compound, space group, case, theory, "distance from the Ta atom to its nearest neighbour, Te (charge +3) [Å]", displacement of the Ta atom from the lattice site (charge +3) [Å], "distance from the Ta atom to its nearest neighbour, Te (charge 0) [Å]", displacement of the Ta atom from the lattice site (charge 0) [Å]
ordered Mg0.75Cd0.25Te, #215, "Ta dopant on a Cd site, alloy with ordered site occupancies", r2SCAN+rVV10, 2.61, 0.02, 2.79, 0.09